DFT results

* Sr2Pd2Mn2SiGe3 [C2]: HISS (remark: doubtful) mixing energy relative to SrPdMnGe$_{2}$ and SrPdMnSi$_{2}$ in the I$\bar{4}$m2 structure -1.287 meV per atom